LAK + a wind-force scattering model run on Ru (ruthenium) [#194], migration of a substitutional Si impurity atom into a neighboring V_Ru, hop length 2.7 Å, hop vector (1, 1, 0) in units of the lattice vectors a, b, c (remark: the same calculation in r2SCAN missed its lab check; its sign is often wrong in transition metals) finished: wind effective valence times resistivity, K, with the current parallel to the atomic jump (negative sign for a wind force along the electron flow) = 100 μΩ cm